Calculated properties

## trigonal Mo2CuAl9 (space group P312), neutral Mo vacancy defect (Vac_Mo) (next to 12 Al), 36-atom supercell, elemental reference states
r2SCAN+SOC results
remark: doubtful: it includes the strain energy of another functional's geometry
E_f: 3.10 eV

## tetragonal Pd8Ge (space group I4/mmm), neutral Pd vacancy defect (Vac_Pd) (next to 1 Ge and 11 Pd), supercell of 27 atoms, under palladium-rich conditions
HSE06 hybrid DFT results
remark: doubtful: it includes the strain energy of another functional's geometry
E_f: 1.27 eV

## Hg2Sb2O7 (space group Fd-3m), neutral Hg vacancy, 44-atom cell, from the pure elements
r2SCAN meta-GGA results
remark: doubtful: a missing or small moment may come from starting with too little spin, or none
E_f: 4.08 eV

## A15 Ta3Pt, neutral Ta vacancy defect (Vac_Ta), supercell of 32 atoms, under tantalum-rich conditions
optPBE-vdW results
remark: doubtful: it includes the strain energy of another functional's geometry
E_f: 1.84 eV